DFT results

Formula & Space group & Functional & Remark & Onset of direct absorption at 1 per μm [eV] & Calculated onset above band gap [eV] & Onset of direct absorption at 10 per μm [eV] & Direct absorption at 589 nm [per μm] & Efficiency of an ideal solar cell 0.5 μm thick by direct absorption [%] \\
\hline
AsIO5 & Cc & r2SCAN shifted to the HSE06 gap & - & 3.96 & 0.06 & 4.23 & 0.00 & 0.0 \\
K3Tl3HgBr8 & R-3m & r2SCAN+rVV10 shifted to the HSE06 gap & - & 3.36 & 0.36 & 4.41 & 0.00 & 1.5 \\
RbLiScBr5 & C2/c & r2SCAN+rVV10 shifted to the HSE06 gap & - & 4.43 & 0.15 & 4.64 & 0.00 & 0.0 \\
KPbBr3 & Cmcm & r2SCAN shifted to the HSE06 gap + spin-orbit coupling & - & 2.97 & 0.14 & 3.37 & 0.00 & 4.8 \\
LiInAs2O7 & C2 & r2SCAN shifted to the HSE06 gap & - & 4.99 & 0.22 & 6.00 & 0.00 & 0.0 \\
hilgardite (Ca2B5O9Cl·H2O) & Cc & r2SCAN shifted to the HSE06 gap & - & 7.92 & 0.71 & 8.49 & 0.00 & 0.0 \\
RbH4Cl & Pmmn & r2SCAN shifted to the HSE06 gap & - & 6.60 & 0.05 & 6.83 & 0.00 & 0.0 \\
RbLiAl2Cl8 & R-3 & r2SCAN+rVV10 shifted to the HSE06 gap & - & 7.15 & 0.13 & 7.87 & 0.00 & 0.0 \\
BaMnTeO6 & P312 & r2SCAN+U shifted to the HSE06 gap & - & 4.22 & 0.01 & 4.39 & 0.00 & 0.0 \\
Nd(OH)Se & P21/m & r2SCAN shifted to the HSE06 gap & 4f levels left out & 3.55 & 0.53 & 3.93 & 0.00 & 0.9 \\
BaTeO3 & Pnma & r2SCAN shifted to the HSE06 gap & - & 4.98 & 0.25 & 5.21 & 0.00 & 0.0 \\
P2NHF4 & P21/c & r2SCAN+rVV10 shifted to the HSE06 gap & - & 6.20 & 0.15 & 6.46 & 0.00 & 0.0 \\
NpO2(SO4) & P21/c & r2SCAN shifted to the HSE06 gap & - & 3.43 & 0.03 & 4.22 & 0.00 & 0.9 \\
CsZnCrCl6 & P312 & r2SCAN+U+rVV10 shifted to the HSE06 gap & - & 4.29 & 0.05 & 4.49 & 0.00 & 0.0 \\
CaSiO3 & C2/c & r2SCAN shifted to the HSE06 gap & - & 6.96 & 0.37 & 8.17 & 0.00 & 0.0 \\
RbAuThS3 & Cmcm & r2SCAN+rVV10 shifted to the HSE06 gap & - & 3.26 & 0.10 & 3.70 & 0.00 & 2.5 \\
AgCu5F12 & P-1 & r2SCAN shifted to the HSE06 gap & - & 2.79 & 0.05 & 2.82 & 0.00 & 7.1 \\
TlPb2YCl8 & P2/m & r2SCAN+rVV10 shifted to the HSE06 gap & - & 4.49 & 0.47 & 4.94 & 0.00 & 0.0 \\
CaSn3(P2O7)2 & P21/c & r2SCAN shifted to the HSE06 gap & - & 3.10 & 0.02 & 3.17 & 0.00 & 3.3 \\
SrRhF5 & C2/c & r2SCAN shifted to the HSE06 gap & - & 3.57 & 0.61 & 3.67 & 0.00 & 1.0 \\
C7H6Cl2O3S & P-1 & r2SCAN+rVV10 shifted to the HSE06 gap & - & 3.72 & 0.12 & 5.49 & 0.00 & 0.5 \\
CdTiO3 & Pmc21 & r2SCAN shifted to the HSE06 gap & - & 4.16 & 0.19 & 4.33 & 0.00 & 0.0 \\
NaTiP2O7 & P21/c & r2SCAN+U shifted to the HSE06 gap & - & 3.19 & 0.12 & 5.96 & 0.00 & 1.4 \\
RbCeZn2Cl8 & R-3 & r2SCAN+U shifted to the HSE06 gap & - & 6.20 & 1.33 & 7.64 & 0.00 & 0.0 \\